Calculated properties

With scalar-relativistic ωB97M-V, we obtain for a single gas-phase pair of neutral Si and Fe atoms (lowest state identified, atoms colliding head-on, vs. initial relative kinetic energy) (remark: not checked against measurements) a distance of closest approach (at 1000 eV) of 0.4498 Å and a distance of closest approach (at 3000 eV) of 0.2974 Å.

Calculations on a single gas-phase pair of neutral H and La atoms (lowest state identified, atoms colliding head-on, vs. initial relative kinetic energy) with scalar-relativistic Hartree-Fock (remark: not checked against measurements) yield a distance of closest approach (at 1 eV) of 1.439 Å, a distance of closest approach (at 3 eV) of 1.313 Å, a distance of closest approach (at 10 eV) of 1.085 Å, a distance of closest approach (at 30 eV) of 0.843 Å, a distance of closest approach (at 100 eV) of 0.583 Å and a distance of closest approach (at 300 eV) of 0.3748 Å.

Calculations on a single gas-phase pair of neutral H and In atoms (lowest state identified, atoms colliding head-on, vs. initial relative kinetic energy) with scalar-relativistic PBE0 (remark: not checked against measurements) yield a distance of closest approach (at 1 eV) of 1.241 Å, a distance of closest approach (at 3 eV) of 1.152 Å, a distance of closest approach (at 10 eV) of 0.973 Å, a distance of closest approach (at 30 eV) of 0.754 Å, a distance of closest approach (at 100 eV) of 0.522 Å and a distance of closest approach (at 300 eV) of 0.3525 Å.

Calculations on a single gas-phase pair of neutral Sc and Bi atoms (lowest state identified, atoms colliding head-on, vs. initial relative kinetic energy) with scalar-relativistic r²SCAN (remark: not checked against measurements; lacks spin-orbit coupling, which matters here) yield a distance of closest approach (at 1 eV) of 2.067 Å, a distance of closest approach (at 3 eV) of 1.964 Å, a distance of closest approach (at 10 eV) of 1.757 Å, a distance of closest approach (at 30 eV) of 1.492 Å and a distance of closest approach (at 100 eV) of 1.181 Å.